compound & functional & remark & result \\
\hline
MgGeP$_2$(110) on a SrTiO$_3$(110) substrate & r2SCAN+rVV10 & - & separation work 1.27 J/m2; minimum distance across the interface d$_{min}$ 1.90 angstrom; interface dipole (ID) 1.53 eV \\
monolayer GaTe on Mo(110) & r2SCAN+rVV10 & - & unrelaxed work of adhesion 1.36 J/m2; vertical separation d$_z$ at the interface 2.55 angstrom; contact work function 4.62 eV; vacuum level shift on adding the 2D layer -0.412 eV \\
WSe$_2$ monolayer contacted by Nb$_2$CS$_2$ & r2SCAN+rVV10 with HSE06 band edges & this method failed a lab check: a barrier's change between two contacts, against spectra & electron Schottky barrier 1.84 eV; hole Schottky barrier -0.0909 eV \\
NbRu(111) on an InF$_3$(01$\bar{1}$2) substrate, lattice match 2 & r2SCAN+rVV10 & this method failed a lab check: work of separation & separation work 2.02 J/m2 \\